| Compound | Case | Theory | Remark | Energy to release H to an interstitial site 4.9 Å into amorphous In2O3, Fermi level at the CBM of amorphous In2O3 [eV] |
|---|---|---|---|---|
| defect complex of Hf_In and H near the interface of amorphous HfO2 on amorphous In2O3 | 3.0 Å into the a-In2O3 from interface 1 | HSE06 hybrid DFT | one site in one model; not checked against measurements | -0.20 |